Computed values

Q: What does vdW-DF2 give for TaMoSSe₃ (space group P-3m1, No. 164) (at 8 GPa)?
A: The atomic volume is 20.5 Å^3/atom.

Task: estimate the r2SCAN result for In4N2PAs (space group Pmm2) (at 3 GPa).
Answer: atomic volume 20.1 Å^3/atom

Q: What does r2SCAN give for ordered Hg₀.₅Zn₀.₅Se₀.₅Te₀.₅ (space group Pmn2₁, No. 31) (-1% uniaxial strain along [100])?
A: The cell length a is 4.256 Å, the b is 8.745 Å, the unit-cell edge length c is 6.117 Å, the density ρ is 6.893 g cm⁻³, the mean nearest-neighbour distance is 2.571 Å and the minimum distance from Hg to its nearest neighbors is 2.687 Å.

Task: estimate the CHGNet 0.3.0 (machine-learned potential) result for Ta₅Se₄ (space group I4/m, No. 87).
Answer: C44 12.70 GPa, VRH Poisson's ratio 0.404, longitudinal sound velocity v_l (polycrystalline) 2.515 km/s, speed of sound (shear waves, polycrystal) 1.008 km/s and elastic-constant Debye temperature T_D 126.0 K

Task: estimate the r2SCAN-L result for ordered MgPbSb₀.₅P₀.₅As (space group P1, No. 1) (remark: doubtful: it includes the strain energy of another functional's geometry).
Answer: E_f -0.18 eV per atom

Task: estimate the PBEsol result for HfZr₇C₄O (space group R3m, No. 160).
Answer: lowest Γ-point phonon frequency excluding acoustic modes (imaginary reported as negative) 140.6 cm-1

Task: estimate the PBEsol result for Co₃Ir₃Al₅Ge (space group Cmm2, No. 35).
Answer: total magnetic moment per atom 0.13 μB/atom

Task: estimate the evGW0@PBEsol result for C6H10S6 (space group C2) (at 6 GPa).
Answer: calculated band-gap energy 3.03 eV

Q: What does PBEsol give for In₂AlSb₃ (space group I4/mmm, No. 139)?
A: The atomic volume is 26.0 Å^3/atom.

Task: estimate the SOGGA result for AuAg₂S₂ (space group I4/mmm, No. 139).
Answer: average DOS within approximately ±0.2 eV of the Fermi level 0.205 states/eV per atom

Task: estimate the TASK result for BN (space group Fmm2, No. 42) (+4.5% shear strain between [100] and [010]).
Answer: hole effective mass m_h* harmonically averaged over directions 0.899 mₑ

Task: estimate the PBEsol result for MgCu₂WN₄ (space group I-42m, No. 121) (-1.5% uniaxial strain along [100]).
Answer: average DOS within approximately ±0.2 eV of the Fermi level 0.663 states/eV per atom, strain-induced change in total energy 0.611 meV per atom and tension-positive uniaxial stress -1.144 GPa

Task: estimate the r2SCANh result for Zn₂HgTe₃ (space group P1, No. 1) (+2.4% uniaxial strain along [001]).
Answer: calculated E_g^dir 1.075 eV

Task: estimate the HSE06 result for TaSTe (space group F-43m, No. 216).
Answer: E_f -0.75 eV per atom

Q: What does LDA give for UAsS (space group I4/mmm, No. 139) (remark: doubtful: it includes the strain energy of another functional's geometry)?
A: The E_f is -1.12 eV per atom.

Task: estimate the PET-OMAD-S (machine-learned potential) result for Hg₂Al₃ (space group P-3m1, No. 164).
Answer: E_f 0.14 eV per atom